DFT results

According to rev-vdW-DF2, a (010)-oriented CaP2SrZn surface (Cmc2_1) (8.0 Å thin film) (remark: doubtful: it includes the strain energy of another functional's geometry) has a surface energy of 1.0 J/m2. At the PET-OMat-S (machine-learned potential) level, a (101)-oriented Co4FeGa5 surface (P4/mmm) (11.1 Å thin film) shows a surface energy of 2.0 J/m2. At the DFT-LDA level, a (010)-oriented Ga2NP surface (Cm) (5.3 Å thin film) (remark: doubtful: it includes the strain energy of another functional's geometry) shows a surface energy of 1.1 J/m2. According to DFT-LDA, the (010) surface of Cr4Ni (Fmmm) (7.7 Å film) (remark: doubtful: it includes the strain energy of another functional's geometry) has a surface energy of 3.5 J/m2.